Within AM05, Lu substituting for Zr in Ti2ZrMoC4 [R3m] (1 in 4) (remark: doubtful: it includes the strain energy of another functional's geometry) is found to have a ΔE_sub of 0.94 eV.